Computed values

At the r2SCAN on r2SCAN+rVV10 geometries level, a surface Hf atom (bonded to 6 O; 2.3 Å below the adsorbate-free surface's top heavy atom) beside intact adsorbed hexafluoroacetylacetone (enol) on (-111)-oriented monoclinic HfO2 with a hydroxylated surface holding 2.3 terminal OH, 2.3 bridged OH and 2.3 H2O per square nanometre (surface coverage 0.76 nm⁻²) (remark: at best metastable, as a reacted form is lower; a bond of the surface opens) shows a Bader charge on Hf in the ground state of 2.62 e and a Bader charge on core-ionised Hf, counting the hole's positive charge of 2.76 e.